We ran TASK on CaIrB (No. 12) and found that its electronic density of states near the Fermi level (within about 0.4 eV) is 0.228 states/eV per atom.
We ran PET-OMat-S+D3(BJ) (machine-learned potential) on Li3AgCu2P2S8 (C2) and found that its E_form is -0.68 eV atom⁻¹.
When CoSn4(010) surface (No. 68) (11.5 Å thick) is calculated with LDA, the workfunction is 4.28 eV.
When SrPd2ZnAl (I-4m2) is calculated with PBEsol (remark: without LO-TO splitting), the maximum zone-center phonon frequency (no LO-TO splitting) is 266 cm⁻¹.
When Ca3YZr2N6 (No. 12) is calculated with HSE06 (remark: doubtful: it includes the strain energy of another functional's geometry), the E_form is -1.38 eV atom⁻¹.
When Sn3SbBi3 (P-1) is calculated with vdW-DF-cx, the electronic density of states near the Fermi level (within about 0.4 eV) is 0.556 states/eV per atom.
We ran r2SCAN on neutral interstitial Ta in Cs2TaBr6 (No. 225) (calculated in a cell of 36 atoms) and found that its largest displacement magnitude among host-lattice atoms is 1.130 Å.
We ran optB88-vdW on MoNi2Si2 (No. 127) and found that its electronic density of states near the Fermi level (within about 0.4 eV) is 0.266 states/eV per atom.